First-principles data

Q: What does r²SCAN give for K3SbS2Se2 [Fmm2]?
A: The orientationally averaged electronic relative permittivity εr,∞ is 3.906 and the directionally averaged long-wavelength refractive index is 1.976.

Task: estimate the rVV10 result for rhombohedral BiSn2SbTe5 [R3m, #160].
Answer: formation energy -0.21 eV per atom

Q: What does GGA-PBEsol give for monoclinic yttrium(III) selenide [C2/c, #15]?
A: The θD from the mean sound velocity is 261.2 K.

Q: What does MS-PBEl give for MgNi2In [P4/mmm]?
A: The average volume per atom is 14.5 Å³ per atom.

When Si0.8Ge0.2 (alloy, Fd-3m) is measured, the thermal conductivity is 9 W/(m K) (298 K, bulk alloy, approximate).
Q: What does PET-OMat-S (machine-learned potential) give for GeSi4 [Imm2]?
A: The direction-averaged lattice contribution to the thermal conductivity at 300 K is 51.37 W m⁻¹ K⁻¹ and the mean κ_lat of the monoisotopic crystal at T = 300 K is 55.78 W m⁻¹ K⁻¹.

Task: estimate the HSE result for Pb4SnS3Se2 [Imm2] (-2% biaxial strain in the (100) plane).
Answer: calculated direct gap Eg,dir 0.436 eV, strain energy Es 7.415 meV per atom and average of the two in-plane principal stresses (tension taken as positive) -2.237 GPa

Task: estimate the M06-SX result for tetragonal Li2BeBr4 [I-42m, #121].
Answer: calculated direct gap Eg,dir 6.570 eV

Task: estimate the GGA-PBEsol result for orthorhombic VRb2Cl3F [Immm, #71] (+1.6% [001] uniaxial strain) (remark: not the ground state).
Answer: maximum local spin moment 2.315 μ_B, strain energy Es 0.831 meV per atom and axial stress under uniaxial loading (tensile positive) 0.653 GPa